First-principles data

crystal, symmetry, theory, remark, CBM effective mass [mₑ]
SnNa₂F₆, "P3̄1m, No. 162", DFT-PBEsol, -, 0.66
Zn₃MgS₃Te, "P3m1, No. 156", DFT (r2SCAN), -, 0.20
Lu₂Cl₃I₃, "P6̄, No. 174", DFT-PBEsol, doubtful, 0.71
B₅N₄P, "I4̄, No. 82", GLLB-SC, doubtful, 0.38
BeMg₇Se₈, "P3m1, No. 156", DFT (r2SCAN), -, 0.22
ZnBeTe₂, "I4̄2d, No. 122", WC, -, 0.34
Al₄NP₂As, "Pmm2, No. 25", WC, doubtful, 0.21
W₄S₆TeSe, "Cm, No. 8", vdW-DF-cx, -, 0.54
Pb3ZnSTe3, R3m, HLE17, -, 0.20
Zn₃Ba₃AsP₂H₃, "R3, No. 146", SG4, -, 0.20
ZnMg₃S₃Te, "Pm, No. 6", DFT (r2SCAN), -, 0.25
CaLaAgSe3, P21/m, DFT (r2SCAN), -, 0.49